Calculated properties

Y6GaBi2 (P-62m), (0001) surface, ending in Y3Bi2 over Y3Ga
functional: r²SCAN+rVV10
workfunction: 3.27 eV